Calculated properties

Q: What does PET-OMat-S (machine-learned potential) give for Ti5VNiPd in Pmm2 (+4.5% biaxial strain in the (100) plane, other dimensions held)?
A: The energy relative to the unstrained cell is 54.48 meV/atom and the mean in-plane stress, positive in tension is 11.55 GPa.

Q: What does PBEsol give for CaPdZn6 in P4/mmm (remark: without LO-TO splitting)?
A: The highest zone-center phonon is 221 cm-1.